Simulation summary

DFT (PBEsol) predicts that tetragonal ThSbTe (P4/nmm, #129) has a phonon-limited resistivity along the most conductive direction at 300 K of 14.76 μΩ-cm, a ρ_max/ρ_min over crystal directions of 13.49, a phonon-limited electrical resistivity at 77 K from the Ziman formula of 4.23 μΩ-cm, a phonon-limited (1/ρ)(dρ/dT) at T = 300 K of 0.35 % per K, a Drude transport lifetime τtr at T = 300 K of 12.9 fs and a DFT-PBEsol intraband plasma frequency of 4.22 eV.
DFT (PBEsol) predicts that rock-salt NbC (Fm-3m, #225) has a phonon-limited resistivity along the most conductive direction at 300 K of 17.60 μΩ-cm, a ρ_max/ρ_min over crystal directions of 1.00, a phonon-limited electrical resistivity at 77 K from the Ziman formula of 1.89 μΩ-cm, a phonon-limited (1/ρ)(dρ/dT) at T = 300 K of 0.42 % per K, a Drude transport lifetime τtr at T = 300 K of 4.8 fs and a DFT-PBEsol intraband plasma frequency of 7.58 eV.
DFT (r2SCAN) predicts that PtTe2 (P-3m1) has a phonon-limited resistivity along the most conductive direction at 300 K of 32.96 μΩ-cm.
DFT (PBEsol) gives orthorhombic SrMg4Zn (Cmcm, #63) a phonon-limited resistivity along the most conductive direction at 300 K of 8.21 μΩ-cm, a ρ_max/ρ_min over crystal directions of 4.83, a phonon-limited electrical resistivity at 77 K from the Ziman formula of 1.97 μΩ-cm, a phonon-limited (1/ρ)(dρ/dT) at T = 300 K of 0.358 % per K, a Drude transport lifetime τtr at T = 300 K of 17.7 fs and a DFT-PBEsol intraband plasma frequency of 4.90 eV.
DFT (PBEsol) gives HfSiTe (P4/nmm) a phonon-limited resistivity along the most conductive direction at 300 K of 11.66 μΩ-cm, a ρ_max/ρ_min over crystal directions of 6.93, a phonon-limited electrical resistivity at 77 K from the Ziman formula of 2.03 μΩ-cm, a phonon-limited (1/ρ)(dρ/dT) at T = 300 K of 0.391 % per K, a Drude transport lifetime τtr at T = 300 K of 26.6 fs and a DFT-PBEsol intraband plasma frequency of 3.36 eV.
DFT (r2SCAN) predicts that hexagonal SrCuSi (P63/mmc, #194) has a phonon-limited resistivity along the most conductive direction at 300 K of 15.15 μΩ-cm, a ρ_max/ρ_min over crystal directions of 28.38, a phonon-limited resistivity at 77 K from the Ziman formula (r2SCAN) of 3.30 μΩ-cm, a phonon-limited (1/ρ)(dρ/dT) at T = 300 K from r2SCAN of 0.369 % per K, a Drude momentum relaxation time at T = 300 K calculated with r²SCAN of 9.3 fs and a r2SCAN plasma frequency of 4.85 eV.
DFT (r2SCAN) gives tetragonal NiPtCuAl (P4/nmm, #129) a phonon-limited resistivity along the most conductive direction at 300 K of 4.80 μΩ-cm, a ρ_max/ρ_min over crystal directions of 1.35, a phonon-limited resistivity at 77 K from the Ziman formula (r2SCAN) of 0.95 μΩ-cm, a phonon-limited (1/ρ)(dρ/dT) at T = 300 K from r2SCAN of 0.364 % per K, a Drude momentum relaxation time at T = 300 K calculated with r²SCAN of 27.0 fs and a r2SCAN plasma frequency of 5.59 eV.
DFT (PBEsol) gives hexagonal AgGaAl6 (P-6m2, #187) a phonon-limited resistivity along the most conductive direction at 300 K of 6.95 μΩ-cm, a ρ_max/ρ_min over crystal directions of 1.32 and a line resistivity at 8 nm linewidth and 300 K (square cross-section) of 13.2 μΩ-cm.
DFT (PBEsol) predicts that CaPd5P (P4/mmm) has a phonon-limited resistivity along the most conductive direction at 300 K of 9.11 μΩ-cm, a ρ_max/ρ_min over crystal directions of 1.27, a phonon-limited electrical resistivity at 77 K from the Ziman formula of 1.67 μΩ-cm, a phonon-limited (1/ρ)(dρ/dT) at T = 300 K of 0.366 % per K, a Drude transport lifetime τtr at T = 300 K of 31.7 fs and a DFT-PBEsol intraband plasma frequency of 3.81 eV.
DFT (PBEsol) gives trigonal PdCuSn2 (P-3m1, #164) a phonon-limited resistivity along the most conductive direction at 300 K of 7.42 μΩ-cm, a ρ_max/ρ_min over crystal directions of 1.63, a phonon-limited electrical resistivity at 77 K from the Ziman formula of 1.75 μΩ-cm, a phonon-limited (1/ρ)(dρ/dT) at T = 300 K of 0.35 % per K, a Drude transport lifetime τtr at T = 300 K of 10.8 fs and a DFT-PBEsol intraband plasma frequency of 7.28 eV.
DFT (r2SCAN) gives tetragonal LaNi2Si2 (I4/mmm, #139) a phonon-limited resistivity along the most conductive direction at 300 K of 19.12 μΩ-cm, a ρ_max/ρ_min over crystal directions of 1.72, a phonon-limited resistivity at 77 K from the Ziman formula (r2SCAN) of 4.40 μΩ-cm, a phonon-limited (1/ρ)(dρ/dT) at T = 300 K from r2SCAN of 0.363 % per K, a Drude momentum relaxation time at T = 300 K calculated with r²SCAN of 8.6 fs and a r2SCAN plasma frequency of 4.64 eV.
DFT (PBEsol) gives cubic Sc2OsZn (Fm-3m, #225) a phonon-limited resistivity along the most conductive direction at 300 K of 15.26 μΩ-cm, a ρ_max/ρ_min over crystal directions of 1.00, a phonon-limited electrical resistivity at 77 K from the Ziman formula of 2.31 μΩ-cm, a phonon-limited (1/ρ)(dρ/dT) at T = 300 K of 0.37 % per K, a Drude transport lifetime τtr at T = 300 K of 15.7 fs and a DFT-PBEsol intraband plasma frequency of 4.51 eV.
DFT (r2SCAN) gives hexagonal antiperovskite NaBa3N a phonon-limited resistivity along the most conductive direction at 300 K of 33.86 μΩ-cm, a ρ_max/ρ_min over crystal directions of 1.49, a phonon-limited resistivity at 77 K from the Ziman formula (r2SCAN) of 8.02 μΩ-cm, a phonon-limited (1/ρ)(dρ/dT) at T = 300 K from r2SCAN of 0.35 % per K, a Drude momentum relaxation time at T = 300 K calculated with r²SCAN of 17.7 fs and a r2SCAN plasma frequency of 2.69 eV.
DFT (PBEsol) predicts that tetragonal ZrGeAs (P4/nmm, #129) has a phonon-limited resistivity along the most conductive direction at 300 K of 13.70 μΩ-cm, a ρ_max/ρ_min over crystal directions of 5.82, a phonon-limited electrical resistivity at 77 K from the Ziman formula of 2.67 μΩ-cm, a phonon-limited (1/ρ)(dρ/dT) at T = 300 K of 0.37 % per K, a Drude transport lifetime τtr at T = 300 K of 10.3 fs and a DFT-PBEsol intraband plasma frequency of 5.00 eV.
DFT (PBEsol) gives tetragonal SrNiPF (P4/nmm, #129) a phonon-limited resistivity along the most conductive direction at 300 K of 34.80 μΩ-cm, a ρ_max/ρ_min over crystal directions of 550.91 and a line resistivity at 8 nm linewidth and 300 K (square cross-section) of 45.6 μΩ-cm.
DFT (PBEsol) gives PaS (Fm-3m) a phonon-limited resistivity along the most conductive direction at 300 K of 11.01 μΩ-cm, a ρ_max/ρ_min over crystal directions of 1.00, a phonon-limited electrical resistivity at 77 K from the Ziman formula of 2.30 μΩ-cm, a phonon-limited (1/ρ)(dρ/dT) at T = 300 K of 0.35 % per K, a Drude transport lifetime τtr at T = 300 K of 17.8 fs and a DFT-PBEsol intraband plasma frequency of 5.00 eV.